formula	symmetry	system	theory	remark	substitution energy [eV]
tetragonal Cu₂ZnGeTe₄	I-4	Ga substitutional on Cu (Ga_{Cu}) (site 1 of 2), 1 in 10	r2SCAN	-	0.61
trigonal Ta₃NbW₈	P3m1	Zr substitutional on Ta (Zr_{Ta}) (next to 3 Nb and 5 W), 1 in 12	MACE-MPA-0 (machine-learned potential)	-	0.74
eulytite (Bi₄Si₃O₁₂)	-	Mo substitutional on Si (Mo_{Si}), 1 in 6	r2SCAN	-	5.09
L10 VIr	P4/mmm	Mo substitutional on Ir (Mo_{Ir}), 1 in 16	r2SCAN+SOC	-	1.26
orthorhombic CaMg₅Pt₆	Cmmm	Pb substitutional on Mg (Pb_{Mg}) (site 2 of 3), 1 in 15	PBEsol	-	1.38
Pb3O4	Pbam	Pd substituting for Pb (site 1 of 2), 1 in 12	r2SCAN	-	1.65
orthorhombic ZrIrP	Pnma	Te substitutional on P (Te_{P}), 1 in 8	PBEsol	-	2.88
In6GaN7	R-3	Hg substituting for In, 1 in 12	r2SCAN+SOC	doubtful: it includes the strain energy of another functional's geometry	3.22
hexagonal UReB₃	P6₃/mmc	Sc substitutional on U (Sc_{U}), 1 in 12	r2SCAN+D3(BJ)+SOC	doubtful: it includes the strain energy of another functional's geometry	0.36
rhombohedral Sc₂Pd₄ZnIn	R-3m	Hf substitutional on Sc (Hf_{Sc}), 1 in 8	HSE06	-	0.56
tetragonal MgAg₂SnSe₄	I-4	Ga substitutional on Sn (Ga_{Sn}), 1 in 4	LDA+SOC	-	-0.09
triclinic BaZnP₂O₇	P-1	Ga substitutional on Zn (Ga_{Zn}), 1 in 4	r2SCAN+D3(BJ)-ATM	doubtful: it includes the strain energy of another functional's geometry	1.66